{"compound": "alpha-cristobalite SiO₂ (101) surface carrying 4.9 × 10¹⁴ single silanols/cm²", "system": "band of the Si-O stretch of OH bonded to Si (mixed with the motion of the slab's own bonds; bend of OH bonded to Si; the lower in wavenumber of 2 such; 2 modes per cell) at the reacting site after the step Mg-O-H* + HfCl4 → Mg-O-HfCl3* + HCl (earlier: MgCp2 binds at O-H and loses Cp as CpH, then H2O replaces the grafted group's Cp with OH, releasing CpH), 1.6 nm² cell", "method": "rev-vdW-DF2", "remark": "not checked against measurements; the product may have lower forms", "I_IR per cell (E ⊥ surface) [km/mol]": 16}